First-principles data

Task: estimate the r2SCAN+D3(BJ) result for V3Au5 in Amm2 (keeping the V3Ir5 lattice) (remark: doubtful).
Answer: magnetic moment 0.29 μB per atom

Q: What does PBEsol give for Au2InAg2Sb in P-4m2?
A: The resistivity times mean free path, ρλ (along c) is 17.32 10⁻¹⁶ Ω m².